Simulation summary

When ZnO2 [Pa-3, cubic] (+3% uniaxial strain along [110]) is calculated with TASK, the reflectivity R(λ = 589 nm) is 8.670 %, the n at 589 nm is 1.835, the extinction coefficient k at 589 nm is 0.000, the n at 193 nm is 1.941 and the extinction coefficient k at 193 nm is 0.134.